Relaxed structures from a DFT study of these cases:
- a 2-atom Mg cluster on α-cristobalite SiO2(101) with 4.9 single silanols per nm²
- a single Mg adatom on α-cristobalite SiO2(101) with 4.9 single silanols per nm²
- a 3-atom Mg cluster on α-cristobalite SiO2(101) with 4.9 single silanols per nm²
- a 4-atom Mg cluster on α-cristobalite SiO2(101) with 4.9 single silanols per nm²
- a 5-atom Mg cluster on α-cristobalite SiO2(101) with 4.9 single silanols per nm²
- a 6-atom Mg cluster on α-cristobalite SiO2(101) with 4.9 single silanols per nm²

They can include metastable forms and reference structures, such as a clean host or a free molecule. Learned potentials proposed many of the starting structures, and made any amorphous part.

A slab (H16Mg3O64Si32), relaxed in r2SCAN+rVV10 with the first 40 atoms held:
115
Lattice="12.8567 0 0 -2.0524 12.6918 0 0 0 26.8" pbc="T T F"
H 7.08 2.814 2
H 3.353 5.987 2
H -0.375 9.16 2
H 8.755 12.333 2
H 1.73 0.184 2.474
H 10.859 3.357 2.474
H 7.132 6.53 2.474
H 3.405 9.703 2.474
O 5.86 1.102 3.332
O 2.133 4.275 3.332
O 11.262 7.448 3.332
O 7.535 10.621 3.332
Si 6.589 2.542 3.355
Si 2.862 5.715 3.355
Si -0.866 8.888 3.355
Si 8.264 12.061 3.355
Si 2.254 0.294 3.843
O 9.267 0.518 3.774
Si 11.383 3.467 3.843
O 5.539 3.691 3.774
Si 7.656 6.64 3.843
O 1.812 6.864 3.774
Si 3.929 9.813 3.843
O 10.941 10.037 3.774
O 0 2.816 3.898
O 9.129 5.989 3.898
O 5.402 9.162 3.898
O 1.675 12.335 3.898
Si 5.232 0.017 4.345
O 2.383 1.84 4.29
Si 1.505 3.19 4.345
O 11.512 5.013 4.29
Si 10.634 6.363 4.345
O 7.785 8.186 4.29
Si 6.907 9.536 4.345
O 4.058 11.359 4.29
O 7.806 2.578 4.414
O 4.078 5.75 4.414
O 0.351 8.923 4.414
O 9.48 12.096 4.414
Si 5.376 4.891 4.849
Si 9.103 1.721 4.851
O 10.41 2.67 4.865
O 6.679 5.847 4.865
Si 1.649 8.066 4.851
O 2.953 9.02 4.866
Si 10.781 11.24 4.857
O -0.772 12.192 4.864
O 5.27 0.651 5.824
O 1.56 3.806 5.834
O 10.679 6.989 5.829
O 6.932 10.16 5.837
O 5.167 4.296 6.333
O 8.878 1.169 6.352
O 1.433 7.509 6.351
O 10.604 10.687 6.366
Si 4.634 0.376 7.27
O 0.142 2.134 7.278
Si 0.931 3.545 7.293
O 9.259 5.305 7.258
Si 10.048 6.72 7.286
O 5.534 8.47 7.261
Si 6.318 9.885 7.304
O 1.812 11.639 7.253
O 3.593 1.549 7.629
O -0.083 4.75 7.631
O 9.034 7.921 7.637
O 5.293 11.08 7.68
Si 5.71 4.463 7.848
Si 9.435 1.337 7.863
Si 1.978 7.646 7.869
Si 11.094 10.863 7.901
O 10.901 0.685 7.975
O 7.186 3.833 7.995
O 3.45 7.003 7.983
O -0.277 10.244 8.097
O 9.564 2.885 8.313
O 5.831 6.02 8.261
Si 4.981 7.392 8.337
O 2.103 9.208 8.308
O -1.647 12.412 8.347
O 5.806 0.392 8.377
Si 12.413 1.095 8.383
O 2.099 3.552 8.415
Si 8.704 4.253 8.365
O 11.22 6.723 8.399
O 7.492 9.897 8.414
Si 1.271 10.581 8.351
O 8.42 0.536 8.842
Si 3.417 2.685 8.769
O 4.693 3.673 8.824
Si -0.316 5.87 8.776
O 0.961 6.861 8.844
Si 8.813 9.037 8.79
O 10.075 10.049 8.849
Si 5.084 12.261 8.762
O 5.167 8.103 9.775
O 12.543 1.716 9.87
O 8.891 4.877 9.852
O 1.589 11.226 9.853
H 12.329 2.644 10.023
H 8.578 5.772 10.032
H 1.23 12.114 10.025
O 3.244 1.85 10.153
O -0.529 5.092 10.188
O 8.63 8.214 10.175
O 4.735 11.634 10.245
H 5.104 7.574 10.592
H 11.514 5.278 10.664
H 5.463 11.318 10.818
H 2.938 2.303 10.943
H 8.083 8.576 10.886
Mg 3.11 10.659 11.37
Mg 2.996 7.695 12.389
Mg 5.617 9.217 12.856

A slab (H16Mg3O64Si32), relaxed in r2SCAN+rVV10 with the first 40 atoms held:
115
Lattice="12.8567 0 0 -2.0524 12.6918 0 0 0 26.8" pbc="T T F"
H 7.08 2.814 2
H 3.353 5.987 2
H -0.375 9.16 2
H 8.755 12.333 2
H 1.73 0.184 2.474
H 10.859 3.357 2.474
H 7.132 6.53 2.474
H 3.405 9.703 2.474
O 5.86 1.102 3.332
O 2.133 4.275 3.332
O 11.262 7.448 3.332
O 7.535 10.621 3.332
Si 6.589 2.542 3.355
Si 2.862 5.715 3.355
Si -0.866 8.888 3.355
Si 8.264 12.061 3.355
Si 2.254 0.294 3.843
O 9.267 0.518 3.774
Si 11.383 3.467 3.843
O 5.539 3.691 3.774
Si 7.656 6.64 3.843
O 1.812 6.864 3.774
Si 3.929 9.813 3.843
O 10.941 10.037 3.774
O 0 2.816 3.898
O 9.129 5.989 3.898
O 5.402 9.162 3.898
O 1.675 12.335 3.898
Si 5.232 0.017 4.345
O 2.383 1.84 4.29
Si 1.505 3.19 4.345
O 11.512 5.013 4.29
Si 10.634 6.363 4.345
O 7.785 8.186 4.29
Si 6.907 9.536 4.345
O 4.058 11.359 4.29
O 7.806 2.578 4.414
O 4.078 5.75 4.414
O 0.351 8.923 4.414
O 9.48 12.096 4.414
Si 1.653 8.066 4.848
Si 9.105 1.721 4.854
O 10.41 2.673 4.864
Si 5.373 4.891 4.851
O 6.68 5.842 4.864
O 2.952 9.024 4.862
Si 10.78 11.237 4.853
O -0.777 12.196 4.864
O 5.258 0.667 5.82
O 1.507 3.832 5.824
O 10.663 6.984 5.835
O 6.928 10.177 5.825
O 5.132 4.311 6.337
O 1.484 7.485 6.343
O 8.927 1.157 6.359
O 10.597 10.658 6.351
O 1.727 11.713 7.224
Si 4.582 0.426 7.259
O 0.079 2.194 7.293
Si 0.864 3.616 7.281
O 9.194 5.346 7.263
Si 10.005 6.747 7.288
O 5.516 8.498 7.258
Si 6.279 9.926 7.278
O 3.572 1.638 7.596
O -0.152 4.82 7.624
O 9.003 7.97 7.615
O 5.253 11.126 7.62
Si 9.38 1.363 7.901
Si 5.663 4.494 7.855
Si 1.983 7.729 7.864
Si 11.082 10.857 7.884
O 7.13 3.843 7.989
O 3.441 7.096 8.124
O -0.299 10.257 8.124
O 10.858 0.754 8.157
O 5.809 6.055 8.238
O 2.11 9.3 8.207
O -1.665 12.433 8.244
O 9.504 2.923 8.303
O 5.741 0.425 8.386
Si 12.409 1.107 8.365
O 2.046 3.643 8.378
Si 8.638 4.291 8.363
O 11.167 6.76 8.417
Si 4.995 7.442 8.381
O 7.45 9.96 8.393
Si 1.246 10.654 8.359
Si 3.344 2.757 8.746
O 8.334 0.562 8.835
O 4.637 3.721 8.844
Si -0.328 5.958 8.763
O 0.909 6.994 8.821
Si 8.763 9.087 8.764
O 10.036 10.086 8.844
Si 5.009 12.259 8.754
O 8.752 5.031 9.798
O 1.467 11.313 9.829
O -0.222 1.743 9.883
O 5.216 8.089 9.856
H 0.714 1.828 10.152
O 2.93 2.043 10.151
O -0.44 5.179 10.185
H 6.115 8.039 10.208
O 8.406 8.382 10.183
H 2.366 11.265 10.18
O 4.643 11.571 10.182
H 3.38 1.233 10.409
H 8.832 7.545 10.403
H 5.133 10.791 10.455
H 9.088 4.533 10.57
H -0.211 5.653 10.99
Mg 11.373 2.679 11.399
Mg 10.229 5.168 13.153
Mg 0.112 3.912 13.791

A slab (H16Mg3O64Si32), relaxed in PBEsol with the first 40 atoms held:
115
Lattice="12.8567 0 0 -2.0524 12.6918 0 0 0 26.8" pbc="T T F"
H 7.08 2.814 2
H 3.353 5.987 2
H -0.375 9.16 2
H 8.755 12.333 2
H 1.73 0.184 2.474
H 10.859 3.357 2.474
H 7.132 6.53 2.474
H 3.405 9.703 2.474
O 5.86 1.102 3.332
O 2.133 4.275 3.332
O 11.262 7.448 3.332
O 7.535 10.621 3.332
Si 6.589 2.542 3.355
Si 2.862 5.715 3.355
Si -0.866 8.888 3.355
Si 8.264 12.061 3.355
Si 2.254 0.294 3.843
O 9.267 0.518 3.774
Si 11.383 3.467 3.843
O 5.539 3.691 3.774
Si 7.656 6.64 3.843
O 1.812 6.864 3.774
Si 3.929 9.813 3.843
O 10.941 10.037 3.774
O 0 2.816 3.898
O 9.129 5.989 3.898
O 5.402 9.162 3.898
O 1.675 12.335 3.898
Si 5.232 0.017 4.345
O 2.383 1.84 4.29
Si 1.505 3.19 4.345
O 11.512 5.013 4.29
Si 10.634 6.363 4.345
O 7.785 8.186 4.29
Si 6.907 9.536 4.345
O 4.058 11.359 4.29
O 7.806 2.578 4.414
O 4.078 5.75 4.414
O 0.351 8.923 4.414
O 9.48 12.096 4.414
Si 9.102 1.715 4.865
O 10.414 2.668 4.882
Si 5.383 4.894 4.864
O 6.688 5.849 4.882
Si 1.651 8.067 4.865
O 2.962 9.018 4.88
Si 10.783 11.238 4.864
O -0.768 12.198 4.88
O 5.29 0.669 5.825
O 10.633 6.987 5.843
O 6.958 10.156 5.839
O 1.524 3.784 5.861
O 8.859 1.129 6.358
O 5.194 4.341 6.38
O 1.428 7.526 6.379
O 10.611 10.677 6.376
O 1.818 11.624 7.197
Si 4.636 0.362 7.265
O 0.034 2.172 7.337
Si 0.884 3.554 7.333
O 9.272 5.294 7.338
Si 10.014 6.741 7.322
O 5.532 8.476 7.29
Si 6.323 9.895 7.301
O 3.576 1.544 7.612
O 5.274 11.093 7.613
O -0.079 4.8 7.696
O 8.978 7.932 7.691
Si 9.372 1.289 7.893
Si 5.699 4.528 7.916
Si 1.962 7.704 7.907
Si -1.755 10.878 7.916
O 10.838 0.612 8.045
O 7.164 3.888 8.145
O 3.427 7.033 8.052
O -0.268 10.28 8.151
O 9.532 2.844 8.307
O 2.114 9.26 8.349
O -1.653 12.44 8.341
O 5.782 0.401 8.41
Si 12.343 1.087 8.413
O 5.795 6.075 8.381
O 11.211 6.798 8.414
Si 4.949 7.463 8.419
O 7.476 9.933 8.437
Si 1.282 10.65 8.393
O 2.059 3.504 8.463
Si 8.716 4.24 8.452
Si 3.414 2.674 8.758
Si -0.339 5.94 8.828
Si 8.805 9.079 8.844
Si 5.032 12.192 8.784
O 8.355 0.505 8.893
O 4.651 3.709 8.86
O 0.947 6.932 8.909
O 10.08 10.081 8.878
O 5.12 8.246 9.847
O 1.514 11.434 9.823
O 12.47 1.8 9.876
O 8.86 4.846 9.957
H 3.267 0.924 10.182
O 3.334 1.907 10.235
H 2.436 11.376 10.157
O 4.641 11.438 10.182
H 9.767 5.022 10.276
O -0.722 5.298 10.277
O 8.689 8.475 10.342
H 4.95 10.512 10.267
H 7.944 7.881 10.535
H 4.901 7.689 10.648
H 12.227 1.279 10.657
H -0.104 4.653 10.668
Mg 2.883 5.977 11.752
Mg 5.917 5.199 11.993
Mg 3.711 2.992 12.099

A slab (H16Mg3O64Si32), relaxed in rev-vdW-DF2 with the first 40 atoms held:
115
Lattice="12.8567 0 0 -2.0524 12.6918 0 0 0 26.8" pbc="T T F"
H 7.08 2.814 2
H 3.353 5.987 2
H -0.375 9.16 2
H 8.755 12.333 2
H 1.73 0.184 2.474
H 10.859 3.357 2.474
H 7.132 6.53 2.474
H 3.405 9.703 2.474
O 5.86 1.102 3.332
O 2.133 4.275 3.332
O 11.262 7.448 3.332
O 7.535 10.621 3.332
Si 6.589 2.542 3.355
Si 2.862 5.715 3.355
Si -0.866 8.888 3.355
Si 8.264 12.061 3.355
Si 2.254 0.294 3.843
O 9.267 0.518 3.774
Si 11.383 3.467 3.843
O 5.539 3.691 3.774
Si 7.656 6.64 3.843
O 1.812 6.864 3.774
Si 3.929 9.813 3.843
O 10.941 10.037 3.774
O 0 2.816 3.898
O 9.129 5.989 3.898
O 5.402 9.162 3.898
O 1.675 12.335 3.898
Si 5.232 0.017 4.345
O 2.383 1.84 4.29
Si 1.505 3.19 4.345
O 11.512 5.013 4.29
Si 10.634 6.363 4.345
O 7.785 8.186 4.29
Si 6.907 9.536 4.345
O 4.058 11.359 4.29
O 7.806 2.578 4.414
O 4.078 5.75 4.414
O 0.351 8.923 4.414
O 9.48 12.096 4.414
Si 9.101 1.712 4.87
O 10.416 2.669 4.893
Si 5.38 4.89 4.868
O 6.689 5.849 4.892
Si 1.65 8.063 4.87
O 2.963 9.018 4.891
Si 10.781 11.235 4.87
O -0.767 12.197 4.89
O 5.279 0.676 5.829
O 10.635 7.002 5.841
O 6.957 10.173 5.838
O 1.527 3.804 5.856
O 8.856 1.111 6.36
O 5.18 4.31 6.374
O 1.424 7.493 6.376
O 10.597 10.649 6.374
O 1.831 11.622 7.224
Si 4.635 0.372 7.279
O 0.069 2.161 7.331
Si 0.884 3.568 7.329
O 9.284 5.293 7.334
Si 10.015 6.75 7.321
O 5.543 8.476 7.283
Si 6.319 9.908 7.302
O 3.562 1.545 7.638
O 5.261 11.099 7.628
O -0.109 4.794 7.692
O 8.965 7.933 7.695
Si 9.406 1.272 7.885
Si 5.721 4.496 7.901
Si 1.987 7.665 7.896
Si -1.735 10.843 7.906
O 10.872 0.582 8.017
O 3.455 6.983 8.024
O 7.186 3.833 8.096
O -0.252 10.213 8.108
O 9.585 2.835 8.286
O 5.85 6.053 8.343
O 2.156 9.228 8.32
O -1.604 12.413 8.316
O 5.79 0.426 8.421
Si 12.381 1.057 8.395
Si 8.732 4.214 8.429
O 11.215 6.816 8.417
Si 4.978 7.428 8.393
O 7.474 9.95 8.443
Si 1.293 10.603 8.387
O 2.066 3.549 8.459
Si 3.409 2.697 8.77
Si -0.341 5.941 8.831
Si 5.04 12.213 8.798
O 8.384 0.506 8.9
O 4.672 3.707 8.872
O 0.971 6.903 8.912
Si 8.801 9.085 8.85
O 10.092 10.072 8.889
O 5.139 8.185 9.84
O 1.471 11.348 9.846
O 12.5 1.76 9.869
O 8.83 4.811 9.945
H 3.167 0.985 10.233
H 2.374 11.305 10.221
O 4.657 11.479 10.213
O 3.294 1.959 10.262
H 9.722 4.98 10.305
O -0.727 5.297 10.283
O 8.674 8.474 10.35
H 5.015 10.581 10.35
H 7.91 7.906 10.549
H 12.26 1.233 10.647
H 4.896 7.644 10.636
H -0.078 4.719 10.722
Mg 2.873 6.01 11.936
Mg 5.973 5.097 12.102
Mg 3.624 2.937 12.233

A slab (H16Mg3O64Si32), relaxed in PBEsol with the first 40 atoms held:
115
Lattice="12.8567 0 0 -2.0524 12.6918 0 0 0 26.8" pbc="T T F"
H 7.08 2.814 2
H 3.353 5.987 2
H -0.375 9.16 2
H 8.755 12.333 2
H 1.73 0.184 2.474
H 10.859 3.357 2.474
H 7.132 6.53 2.474
H 3.405 9.703 2.474
O 5.86 1.102 3.332
O 2.133 4.275 3.332
O 11.262 7.448 3.332
O 7.535 10.621 3.332
Si 6.589 2.542 3.355
Si 2.862 5.715 3.355
Si -0.866 8.888 3.355
Si 8.264 12.061 3.355
Si 2.254 0.294 3.843
O 9.267 0.518 3.774
Si 11.383 3.467 3.843
O 5.539 3.691 3.774
Si 7.656 6.64 3.843
O 1.812 6.864 3.774
Si 3.929 9.813 3.843
O 10.941 10.037 3.774
O 0 2.816 3.898
O 9.129 5.989 3.898
O 5.402 9.162 3.898
O 1.675 12.335 3.898
Si 5.232 0.017 4.345
O 2.383 1.84 4.29
Si 1.505 3.19 4.345
O 11.512 5.013 4.29
Si 10.634 6.363 4.345
O 7.785 8.186 4.29
Si 6.907 9.536 4.345
O 4.058 11.359 4.29
O 7.806 2.578 4.414
O 4.078 5.75 4.414
O 0.351 8.923 4.414
O 9.48 12.096 4.414
Si 9.106 1.722 4.862
O 10.417 2.672 4.881
Si 5.38 4.89 4.863
O 6.684 5.85 4.88
Si 1.648 8.064 4.869
O 2.96 9.017 4.882
Si 10.782 11.239 4.871
O -0.764 12.192 4.88
O 5.273 0.635 5.839
O 1.565 3.803 5.844
O 10.676 7 5.831
O 6.917 10.145 5.855
O 8.875 1.185 6.376
O 5.188 4.301 6.363
O 1.41 7.531 6.386
O 10.59 10.71 6.395
Si 4.628 0.37 7.291
O 0.121 2.131 7.289
Si 0.917 3.546 7.302
O 9.214 5.329 7.256
Si 10.024 6.739 7.284
O 5.484 8.495 7.327
Si 6.297 9.9 7.334
O 1.808 11.626 7.298
O 3.578 1.556 7.62
O -0.105 4.761 7.615
O 9.013 7.953 7.627
O 5.293 11.123 7.702
Si 9.424 1.37 7.896
Si 5.692 4.483 7.899
Si 1.933 7.65 7.923
Si 11.07 10.883 7.943
O 10.884 0.696 8.032
O 3.406 6.996 8.035
O 7.174 3.865 8.112
O -0.303 10.254 8.143
O 9.573 2.924 8.345
O 5.797 6.043 8.32
O 5.788 0.421 8.42
Si 12.398 1.123 8.435
O 2.072 3.555 8.448
Si 8.708 4.296 8.413
O 11.192 6.741 8.408
Si 4.931 7.412 8.407
O 2.059 9.203 8.411
Si 1.245 10.599 8.427
O -1.664 12.43 8.419
O 7.469 9.912 8.457
Si 3.394 2.673 8.785
Si -0.362 5.853 8.792
Si 8.792 9.038 8.817
Si 5.076 12.291 8.808
O 8.402 0.591 8.891
O 4.668 3.673 8.863
O 0.925 6.837 8.906
O 10.052 10.062 8.897
O 12.539 1.781 9.914
O 8.994 4.945 9.888
O 5.093 8.107 9.864
O 1.545 11.268 9.926
H 12.358 2.734 10.029
H 8.694 5.862 10.056
H 1.24 12.198 10.051
O 3.216 1.806 10.161
O -0.655 5.055 10.191
O 8.609 8.177 10.189
O 4.732 11.674 10.301
H 11.258 5.082 10.449
H 4.956 7.561 10.678
H 2.781 2.223 10.922
H 8.028 8.531 10.899
H 5.465 11.311 10.869
Mg 3.105 10.718 11.474
Mg 3.079 7.785 12.531
Mg 5.769 9.267 12.713

A slab (H16Mg3O64Si32), relaxed in rev-vdW-DF2 with the first 40 atoms held:
115
Lattice="12.8567 0 0 -2.0524 12.6918 0 0 0 26.8" pbc="T T F"
H 7.08 2.814 2
H 3.353 5.987 2
H -0.375 9.16 2
H 8.755 12.333 2
H 1.73 0.184 2.474
H 10.859 3.357 2.474
H 7.132 6.53 2.474
H 3.405 9.703 2.474
O 5.86 1.102 3.332
O 2.133 4.275 3.332
O 11.262 7.448 3.332
O 7.535 10.621 3.332
Si 6.589 2.542 3.355
Si 2.862 5.715 3.355
Si -0.866 8.888 3.355
Si 8.264 12.061 3.355
Si 2.254 0.294 3.843
O 9.267 0.518 3.774
Si 11.383 3.467 3.843
O 5.539 3.691 3.774
Si 7.656 6.64 3.843
O 1.812 6.864 3.774
Si 3.929 9.813 3.843
O 10.941 10.037 3.774
O 0 2.816 3.898
O 9.129 5.989 3.898
O 5.402 9.162 3.898
O 1.675 12.335 3.898
Si 5.232 0.017 4.345
O 2.383 1.84 4.29
Si 1.505 3.19 4.345
O 11.512 5.013 4.29
Si 10.634 6.363 4.345
O 7.785 8.186 4.29
Si 6.907 9.536 4.345
O 4.058 11.359 4.29
O 7.806 2.578 4.414
O 4.078 5.75 4.414
O 0.351 8.923 4.414
O 9.48 12.096 4.414
Si 9.104 1.718 4.87
O 10.418 2.672 4.892
Si 5.377 4.887 4.868
O 6.687 5.848 4.891
Si 1.648 8.062 4.872
O 2.961 9.018 4.892
Si 10.78 11.236 4.875
O -0.764 12.192 4.891
O 5.272 0.65 5.838
O 1.554 3.815 5.844
O 10.678 7.004 5.835
O 6.928 10.166 5.849
O 8.868 1.16 6.378
O 5.163 4.281 6.36
O 1.408 7.502 6.381
O 10.573 10.678 6.389
Si 4.626 0.369 7.292
O 0.147 2.115 7.303
Si 0.918 3.549 7.311
O 9.257 5.294 7.265
Si 10.034 6.727 7.293
O 5.521 8.461 7.278
Si 6.3 9.891 7.323
O 1.81 11.617 7.274
O 3.567 1.547 7.641
O -0.126 4.745 7.648
O 8.992 7.92 7.643
O 5.261 11.086 7.702
Si 9.44 1.321 7.896
Si 5.712 4.447 7.886
Si 1.967 7.626 7.908
Si 11.088 10.837 7.93
O 10.907 0.644 8.001
O 7.194 3.803 8.042
O 3.442 6.958 7.997
O -0.285 10.184 8.092
O 5.85 6.012 8.304
O 5.789 0.408 8.425
Si 12.421 1.074 8.423
O 9.599 2.877 8.355
O 2.087 3.58 8.446
Si 8.719 4.245 8.399
O 11.204 6.753 8.422
Si 4.971 7.38 8.367
O 2.111 9.189 8.375
Si 1.258 10.567 8.391
O -1.62 12.389 8.397
O 7.47 9.912 8.456
Si 3.396 2.678 8.801
Si -0.347 5.864 8.814
Si 8.787 9.024 8.825
Si 5.067 12.259 8.816
O 8.42 0.534 8.894
O 4.693 3.657 8.876
O 0.959 6.83 8.905
O 10.066 10.03 8.9
O 5.13 8.099 9.818
O 12.54 1.7 9.923
O 8.932 4.888 9.891
O 1.521 11.231 9.901
H 12.325 2.639 10.067
H 8.608 5.794 10.063
H 1.17 12.137 10.052
O 3.195 1.826 10.185
O -0.606 5.099 10.241
O 8.595 8.174 10.207
O 4.728 11.633 10.31
H 11.33 5.141 10.56
H 5.044 7.547 10.631
H 8.045 8.543 10.93
H 5.475 11.304 10.865
H 2.822 2.265 10.964
Mg 3.037 10.638 11.54
Mg 3.06 7.527 12.458
Mg 5.782 9.193 12.815

A slab (H16Mg4O64Si32), relaxed in r2SCAN+rVV10 with the first 40 atoms held:
116
Lattice="12.8567 0 0 -2.0524 12.6918 0 0 0 26.8" pbc="T T F"
H 7.08 2.814 2
H 3.353 5.987 2
H -0.375 9.16 2
H 8.755 12.333 2
H 1.73 0.184 2.474
H 10.859 3.357 2.474
H 7.132 6.53 2.474
H 3.405 9.703 2.474
O 5.86 1.102 3.332
O 2.133 4.275 3.332
O 11.262 7.448 3.332
O 7.535 10.621 3.332
Si 6.589 2.542 3.355
Si 2.862 5.715 3.355
Si -0.866 8.888 3.355
Si 8.264 12.061 3.355
Si 2.254 0.294 3.843
O 9.267 0.518 3.774
Si 11.383 3.467 3.843
O 5.539 3.691 3.774
Si 7.656 6.64 3.843
O 1.812 6.864 3.774
Si 3.929 9.813 3.843
O 10.941 10.037 3.774
O 0 2.816 3.898
O 9.129 5.989 3.898
O 5.402 9.162 3.898
O 1.675 12.335 3.898
Si 5.232 0.017 4.345
O 2.383 1.84 4.29
Si 1.505 3.19 4.345
O 11.512 5.013 4.29
Si 10.634 6.363 4.345
O 7.785 8.186 4.29
Si 6.907 9.536 4.345
O 4.058 11.359 4.29
O 7.806 2.578 4.414
O 4.078 5.75 4.414
O 0.351 8.923 4.414
O 9.48 12.096 4.414
Si 9.101 1.719 4.849
Si 5.375 4.893 4.85
O 10.409 2.671 4.867
O 6.684 5.84 4.867
Si 1.649 8.067 4.851
O 2.956 9.015 4.867
Si 10.777 11.24 4.854
O -0.773 12.192 4.865
O 5.289 0.643 5.83
O 1.571 3.805 5.836
O 10.67 6.965 5.845
O 6.949 10.159 5.833
O 8.869 1.152 6.341
O 5.141 4.33 6.346
O 1.428 7.507 6.351
O 10.558 10.694 6.356
O 0.143 2.088 7.224
O 1.855 11.593 7.224
Si 4.685 0.318 7.286
Si 0.937 3.494 7.279
O 9.278 5.273 7.295
Si 10.055 6.693 7.312
O 5.607 8.421 7.254
Si 6.354 9.86 7.304
O -0.103 4.678 7.634
O 3.621 1.486 7.651
O 9.043 7.88 7.693
O 5.301 11.024 7.68
Si 9.406 1.295 7.859
Si 5.684 4.475 7.862
Si 1.987 7.668 7.862
Si -1.752 10.842 7.874
O 10.887 0.657 7.959
O 7.152 3.814 7.972
O 3.457 7.023 7.974
O -0.274 10.208 7.97
Si 12.401 1.062 8.326
O 9.531 2.847 8.316
O 5.8 6.013 8.338
O 2.076 9.205 8.34
O -1.644 12.393 8.345
O 5.845 0.339 8.403
O 2.094 3.483 8.412
Si 8.669 4.213 8.351
O 11.247 6.668 8.414
Si 4.982 7.413 8.355
O 7.537 9.882 8.399
Si 1.247 10.597 8.352
Si -0.274 5.839 8.738
O 8.413 0.501 8.841
Si 3.431 2.641 8.754
O 4.679 3.652 8.83
O 0.988 6.83 8.833
Si 8.849 9.035 8.824
Si 5.106 12.167 8.817
O 10.111 10.044 8.853
O 12.503 1.883 9.739
O 8.779 4.948 9.803
O 5.122 8.203 9.766
O 1.376 11.401 9.761
H -0.591 4.126 10.136
H 3.323 0.937 10.206
O 3.23 1.908 10.225
O -0.376 5.073 10.21
O 8.717 8.388 10.295
O 4.932 11.528 10.283
H 8.435 7.471 10.357
H 4.875 10.569 10.362
H 12.584 1.397 10.565
H 8.475 4.47 10.578
H 4.79 7.772 10.577
H 1.496 10.859 10.572
Mg 0.709 5.457 12.017
Mg 3.675 5.696 12.14
Mg 1.936 8.456 12.072
Mg 2.608 2.729 12.167

A slab (H16Mg4O64Si32), relaxed in r2SCAN+rVV10 with the first 40 atoms held:
116
Lattice="12.8567 0 0 -2.0524 12.6918 0 0 0 26.8" pbc="T T F"
H 7.08 2.814 2
H 3.353 5.987 2
H -0.375 9.16 2
H 8.755 12.333 2
H 1.73 0.184 2.474
H 10.859 3.357 2.474
H 7.132 6.53 2.474
H 3.405 9.703 2.474
O 5.86 1.102 3.332
O 2.133 4.275 3.332
O 11.262 7.448 3.332
O 7.535 10.621 3.332
Si 6.589 2.542 3.355
Si 2.862 5.715 3.355
Si -0.866 8.888 3.355
Si 8.264 12.061 3.355
Si 2.254 0.294 3.843
O 9.267 0.518 3.774
Si 11.383 3.467 3.843
O 5.539 3.691 3.774
Si 7.656 6.64 3.843
O 1.812 6.864 3.774
Si 3.929 9.813 3.843
O 10.941 10.037 3.774
O 0 2.816 3.898
O 9.129 5.989 3.898
O 5.402 9.162 3.898
O 1.675 12.335 3.898
Si 5.232 0.017 4.345
O 2.383 1.84 4.29
Si 1.505 3.19 4.345
O 11.512 5.013 4.29
Si 10.634 6.363 4.345
O 7.785 8.186 4.29
Si 6.907 9.536 4.345
O 4.058 11.359 4.29
O 7.806 2.578 4.414
O 4.078 5.75 4.414
O 0.351 8.923 4.414
O 9.48 12.096 4.414
Si 1.648 8.066 4.848
Si 9.104 1.718 4.855
O 10.407 2.675 4.866
Si 5.378 4.893 4.856
O 6.682 5.847 4.865
O 2.954 9.016 4.868
Si 10.781 11.238 4.85
O -0.775 12.196 4.864
O 5.265 0.661 5.823
O 1.512 3.832 5.828
O 10.655 7.006 5.821
O 6.947 10.155 5.836
O 1.419 7.494 6.345
O 10.604 10.651 6.343
O 8.905 1.149 6.354
O 5.184 4.338 6.362
O 1.795 11.655 7.226
Si 4.615 0.391 7.27
O 0.084 2.165 7.269
Si 0.872 3.573 7.284
O 9.206 5.345 7.261
Si 9.984 6.764 7.26
O 5.52 8.484 7.263
Si 6.307 9.9 7.294
O 3.579 1.58 7.618
O -0.151 4.779 7.647
O 8.972 7.968 7.599
O 5.286 11.108 7.625
Si 9.403 1.337 7.886
Si 5.673 4.514 7.899
Si 1.967 7.686 7.854
Si -1.749 10.871 7.867
O 3.421 7.019 8.01
O 10.874 0.71 8.086
O 7.151 3.901 8.107
O -0.279 10.244 8.096
O -1.629 12.436 8.234
O 9.527 2.903 8.276
O 5.78 6.068 8.338
O 2.102 9.24 8.263
O 5.778 0.406 8.392
Si 12.411 1.098 8.38
O 2.051 3.596 8.388
Si 8.695 4.278 8.379
O 11.172 6.787 8.364
Si 4.942 7.451 8.37
O 7.46 9.908 8.429
Si 1.265 10.622 8.362
Si -0.358 5.957 8.723
O 8.362 0.553 8.843
Si 3.357 2.713 8.757
O 4.639 3.698 8.839
O 0.932 6.913 8.849
Si 8.809 9.079 8.774
O 10.063 10.099 8.825
Si 5.046 12.236 8.765
O 5.083 8.244 9.78
O 1.464 11.309 9.825
O 12.551 1.732 9.864
O 9.03 4.883 9.857
H 8.702 5.762 10.085
H 0.583 1.829 10.227
O 3.005 2.015 10.182
O -0.588 5.325 10.244
O 8.676 8.273 10.175
H 2.341 11.217 10.224
O 4.702 11.525 10.185
H 5.081 10.653 10.348
H 3.369 1.14 10.357
H 11.394 4.914 10.353
H 4.814 7.781 10.595
H 9.233 8.563 10.917
Mg 3.614 5.475 11.944
Mg 0.43 5.844 12.042
Mg -1.051 8.856 12.213
Mg 2.214 8.316 12.288
